First-principles data

HSE06 at r2SCAN's lattice predicts that a B self-interstitial in BN (boron nitride) (F-43m) (charge state -1, Cs symmetry, close to C2v) has a boron–nitrogen bond distance in the defect center of 1.319 angstrom.
r2SCAN meta-GGA gives a B–Mg defect pair (B_Al–Mg_Al) in AlN (aluminium nitride) (Cs-symmetric defect, net charge +1) a minimum B-N bond distance at the defect site of 1.476 angstrom and a net spin magnetic moment of 2 μ_B.
r2SCAN meta-GGA predicts that a B–Be defect pair (B_Ga–Be_i) in GaN (gallium mononitride) (Cs-symmetric defect, net charge +2) has a minimum B-N bond distance at the defect site of 1.458 angstrom, a minimum Be-N bond distance at the defect site of 1.640 angstrom and a net spin magnetic moment of 0 μ_B.